gadolinium hexaboride (GdB6) (Pm-3m) by HSE06 → magnetic moment per atom 1.01 μ_B/atom
PtCuF6 (R-3), -2% uniaxial strain parallel to [0001] by r2SCAN → magnetic moment per atom 0.12 μ_B/atom